Dy2OS2 in P21/c by r²SCAN → electron effective mass along b 1.3 mₑ, electron effective mass in a direction tilted 12 degrees from the c axis 2.4 mₑ, electron effective mass at 12° from the normal to the bc plane 11 mₑ
YScB4 in Immm by r²SCAN → B-site V_zz 0.51 ×10²¹ V/m², B-site field-gradient asymmetry parameter 0.16, B NQCC (absolute value) 0.496 MHz, maximum boron nuclear quadrupole resonance (NQR) frequency 0.249 MHz
VP4O12 in C2/c, monoclinic by r2SCAN+U → V 3d electron count per atom (filled states) 2.9, centre of gravity of the occupied V 3d states with respect to the top of the valence band -3.64 eV, P 3p electron count per atom (filled states) 1.1, centre of gravity of the occupied P 3p states with respect to the top of the valence band -6.36 eV, O 2p electron count per atom (filled states) 4.9, centre of gravity of the occupied O 2p states with respect to the top of the valence band -3.86 eV
Y2Ga12Al in P4/nbm, tetragonal by r²SCAN → Al 3p electron count per atom (filled states) 2.0, mean energy of the filled aluminum 3p states measured from the Fermi level -4.26 eV
Li2CuSn2 in I41/amd, tetragonal by r²SCAN → cell volume per atom 18.8 Å^3/atom
HfTiN2Br2 in Pmm2, orthorhombic by r2SCAN+rVV10 shifted to the HSE06 gap → real part of the refractive index for E ∥ a at 589 nm 3.27, b-axis refractive index at 589 nm 2.79, c-axis refractive index at 589 nm 2.32
C13H11Cl2NO4 in P-1, triclinic by r2SCAN+rVV10 shifted to the HSE06 gap → theoretical blueshift of the absorption onset from the bandgap 0.09 eV, photon energy hν at the 10 per micron onset of direct absorption 2.49 eV, absorption coefficient at 589 nm from direct transitions 0.00 per μm, η_max of an ideal 0.5 μm thick solar cell (direct transitions only) 7.5 %
AgNi2VSe4 in P-42m, tetragonal by HSE → largest sphere-integrated Ni moment magnitude 0.97 Bohr magnetons, largest sphere-integrated V moment magnitude 0.48 Bohr magnetons